Computed values

crystal, space group, case, theory, remark, result, experiment
CrIr, P4/mmm, -, PBEsol, -, lattice constant a 2.642 Å; lattice constant c 3.649 Å; density 15.93 g/cm³; mean distance to the nearest neighbour 2.611 Å; shortest distance between two atoms 2.611 Å, -
RbMgAgTe2, -, "(100)-oriented film, thickness: approx. 9 Å", PBEsol, -, lattice constant a 4.482 Å; lattice constant b 15.31 Å; mean distance to the nearest neighbour 2.917 Å; height between the outermost atoms 10.08 Å, -
Rh3Co7, P-6m2, -, PBEsol, -, lattice constant a 2.571 Å; lattice constant c 20.29 Å, -
Ti2TaNbC4, P4mm, "Hf at the Ti position (site 1 of 2), 1 of 8 replaced", r2SCAN, -, lattice constant a 3.132 Å; lattice constant c 8.849 Å; mean distance from the doped site to its 6 nearest neighbours 2.246 Å; change in volume per atom 1.264 %, -
orthorhombic PdSe2, Pbca, "Re substituting for Pd, 1 in 8", r2SCAN, -, lattice constant a 6.204 Å; lattice constant b 6.204 Å; lattice constant c 6.204 Å; mean distance from the doped site to its 6 nearest neighbours 2.489 Å; change in volume per atom -1.527 %, -
LaScAl4, F-43m, -, r2SCAN, -, lattice constant a 7.875 Å, -
KCdBi, P4/nmm, -, r2SCAN, -, lattice constant a 4.951 Å; lattice constant c 8.325 Å; density 5.867 g/cm³; mean distance to the nearest neighbour 3.248 Å; mean distance from Cd to its 4 nearest neighbours 3.054 Å, -
Sc3Co2Si3, Cmcm, -, r2SCAN, -, lattice constant a 3.910 Å; lattice constant b 9.901 Å; lattice constant c 12.77 Å, -
LuBiO4, P2/c, -, r2SCAN, -, lattice constant a 5.183 Å; lattice constant b 5.412 Å; lattice constant c 5.405 Å; density 9.820 g/cm³; mean distance to the nearest neighbour 2.085 Å; β of the conventional cell 92.12 °, -
m-lanthanum niobate, -, "vanadium at the Nb position, 1 of 4 replaced", PBEsol, -, lattice constant a 7.530 Å; lattice constant b 11.58 Å; lattice constant c 5.321 Å; mean distance from the doped site to its 4 nearest neighbours 1.730 Å; change in volume per atom -0.696 %, -
cesium cobalt trichloride, P63/mmc, "Fe at the Co position, 1 of 6 replaced", PBEsol, -, lattice constant a 7.139 Å; lattice constant c 5.786 Å; mean distance from the doped site to its 6 nearest neighbours 2.402 Å; change in volume per atom 0.389 %, -
MgPbF6, R-3, -, r2SCAN, -, lattice constant a 5.184 Å; lattice constant c 14.17 Å, "a = 5.25, c = 13.96 Å (LiSbF6 type, 298 K)"
In3Te4, R-3m, "W at the In position (site 1 of 2), 1 of 12 replaced", r2SCAN+rVV10, -, lattice constant a 4.283 Å; lattice constant c 40.90 Å; mean distance from the doped site to its 6 nearest neighbours 2.747 Å; change in volume per atom 0.059 %, -
Zr3Au3Cu2, P-62m, "Nb at the Zr position, 1 of 9 replaced", r2SCAN, -, lattice constant a 6.921 Å; lattice constant c 3.427 Å; mean distance from the doped site to its 10 nearest neighbours 2.780 Å; change in volume per atom -1.239 %, -
Ca5Ga3, Fmmm, "Na at the Ca position (4-fold site), 1 of 20 replaced", r2SCAN, -, lattice constant a 11.19 Å; lattice constant b 11.21 Å; lattice constant c 14.85 Å; mean distance from the doped site to its 4 nearest neighbours 3.268 Å; change in volume per atom -0.109 %, -
Zr5S2Se8, P-1, "Bi at the S position, 1 of 4 replaced", r2SCAN+D3(BJ), -, lattice constant a 3.760 Å; lattice constant b 7.245 Å; lattice constant c 14.47 Å; mean distance from the doped site to its 3 nearest neighbours 3.017 Å; change in volume per atom 1.140 %, -
Fe2CoGe, F-43m, "Cu substituting for Fe (next to 4 Fe and 4 Ge), 12.5% Cu", r2SCAN, -, lattice constant a 5.713 Å; mean distance from the doped site to its 8 nearest neighbours 2.501 Å; change in volume per atom 1.065 %, -
PbSnS2, P21/c, -, r2SCAN+rVV10, -, lattice constant a 5.949 Å; lattice constant b 11.47 Å; lattice constant c 5.952 Å; density 6.383 g/cm³; mean distance to the nearest neighbour 2.639 Å; β of the conventional cell 92.51 °, "PbSnS2 (teallite, GeS type, Pnma): density = 6.501 g/cm³ (298 K, X-ray diffraction)"
Ti5Al2C2N, R-3m, -, r2SCAN, -, lattice constant a 3.042 Å; lattice constant c 48.16 Å, -
copper germanium sulfide, Imm2, "P at the S position (next to 3 Cu and 1 Ge), 1 of 15 replaced", r2SCAN, -, lattice constant a 3.722 Å; lattice constant b 11.13 Å; lattice constant c 5.307 Å; mean distance from the doped site to its 4 nearest neighbours 2.222 Å; change in volume per atom 0.119 %, -
NaTlO2, P63/mmc, "Hg at the Na position, 1 of 8 replaced", r2SCAN, -, lattice constant a 3.367 Å; lattice constant c 11.31 Å; mean distance from the doped site to its 6 nearest neighbours 2.485 Å; change in volume per atom 1.562 %, -
Cu2TiTe3, -, "I at the Te position (next to 3 Cu and 2 Ti) in a sheet, 16.7% I doping", r2SCAN, -, lattice constant a 3.901 Å; lattice constant b 11.26 Å; height between the outermost atoms 3.788 Å; mean distance from the doped site to its 5 nearest neighbours 2.852 Å; change in area per atom 1.081 %, -
Mn2Au9Ag, P4/mmm, "Pd at the Au position (site 4 of 4), 1 of 18 replaced", PBEsol, not the ground state, lattice constant a 4.066 Å; lattice constant c 11.96 Å; mean distance from the doped site to its 12 nearest neighbours 2.837 Å; change in volume per atom -0.797 %, -
Sc3Fe4Ge2Si2, Immm, "Er at the Sc position (13-fold site), 16.7% Er doping", PBEsol, not the ground state, lattice constant a 3.842 Å; lattice constant b 6.567 Å; lattice constant c 12.76 Å; mean distance from the doped site to its 13 nearest neighbours 2.896 Å; change in volume per atom 1.390 %, -